Computed values

At the ωB97X-D3(BJ) level, gaseous AuMe(C2H4)⁻ (doublet, anion of: (ethylene)(methyl)gold) shows a zero-point energy of 2.307 eV.
According to ωB97X-D3(BJ), gaseous LaCl2(OiPr)⁺ (doublet, cation of: dichloro(isopropoxo)lanthanum) has a zero-point energy of 2.665 eV.
According to ωB97X-D3(BJ), gaseous YF3 (name: yttrium trifluoride) has a zero-point energy of 0.128 eV.
At the ωB97X-D3(BJ) level, gaseous P(SH)3⁺ (doublet, cation of: tris(sulfanyl)phosphine) shows a zero-point energy of 0.855 eV, a lowest harmonic wavenumber of 156 cm-1 and a highest harmonic wavenumber of 2707 cm-1.